DFT results

alpha-aluminum oxide, vanadium on the Al site, charge 0, spin 1, about C3 symmetry, nucleus: Al with 6 O at 1.85 to 1.97 Å, 3.52 Å from the atom with the most spin, mean of 6 alike by HSE (remark: the isotropic part lacks core polarization) => isotropic ²⁷Al hyperfine coupling a 3.08 MHz, axial ²⁷Al hyperfine coupling b (A∥ = a + 2b) 0.61 MHz